1. CuCoB2O5 in P-1: r2SCAN+U ρ_calc 4.16 g/cm^3, decomposition energy ΔEd (compound minus competing phases) 65 meV/atom
2. Ir1 Mn1 Os1 Sn1 in F-43m: DFT (r2SCAN) ρ_calc 15.04 g/cm^3, decomposition energy ΔEd (compound minus competing phases) 197 meV/atom, cohesive energy 5.50 eV atom⁻¹, DOS at EF 0.44 per eV per atom
3. Ag3 Si1 Zr1 in C2/m: DFT (r2SCAN) ρ_calc 8.40 g/cm^3, decomposition energy ΔEd (compound minus competing phases) 40 meV/atom, cohesive energy 4.15 eV atom⁻¹, DOS at EF 0.30 per eV per atom
4. Co2 Na1 O4 in I4_1/amd: r2SCAN+U ρ_calc 4.81 g/cm^3, decomposition energy ΔEd (compound minus competing phases) 114 meV/atom
5. Ge2 Sb1 Sn1 in Imma: r2SCAN+rVV10 ρ_calc 5.57 g/cm^3, decomposition energy ΔEd (compound minus competing phases) 64 meV/atom, cohesive energy 3.54 eV atom⁻¹, DOS at EF 0.03 per eV per atom
6. Cu2 Mn1 Te5 W1 in P-42_1m: r2SCAN+rVV10 ρ_calc 6.62 g/cm^3, decomposition energy ΔEd (compound minus competing phases) 45 meV/atom, cohesive energy 3.79 eV atom⁻¹
7. O6 Pt1 Ti2 in P2_1/c: DFT (r2SCAN) ρ_calc 6.84 g/cm^3, decomposition energy ΔEd (compound minus competing phases) 7 meV/atom, cohesive energy 5.98 eV atom⁻¹
8. Au3SbSe4 in P2/c: r2SCAN+rVV10 ρ_calc 7.98 g/cm^3, decomposition energy ΔEd (compound minus competing phases) 162 meV/atom, cohesive energy 3.11 eV atom⁻¹